DFT results

Crystal & Space group & Method & Formation energy per atom [eV per atom] & experiment \\
\hline
FeAl (iron monoaluminide) & P4/mmm & r2SCAN meta-GGA & -0.20 & FeAl (B2, Pm-3m): formation enthalpy = -50 kJ/mol \\